DFT results

Ba2ScTaO6 in No. 25; DFT (PBEsol) (remark: without LO-TO splitting); highest-frequency Γ mode without LO–TO splitting 750 1/cm
RuCuAl in No. 74, uniaxial [001] strain of +1%; DFT (PBEsol); volume 13 Å3/atom
Pb5Cd2Se2Te5 in No. 160; BEEF-vdW (remark: doubtful: it includes the strain energy of another functional's geometry); E_form -0.4 eV/atom
C8H8O2S2 in No. 2; DFT (r2SCAN) (remark: doubtful: it includes the strain energy of another functional's geometry); E_form -0.2 eV/atom
InAl3AsSb3 in No. 160; DFT (r2SCAN); hole eff. mass (directional harmonic avg.) 0.167 m_0
TiGeO4 in Cmmm, on the lattice of SnGeO4; PBEsol0; theoretical energy band gap 3.1 eV
Co2Pd3Fe in No. 25; EAM (force field); volume 13 Å3/atom
Y6Sb5S in No. 12; r²SCAN-L; density of electronic states g(E) within roughly 0.4 eV on either side of the Fermi level 0.211 states/eV per atom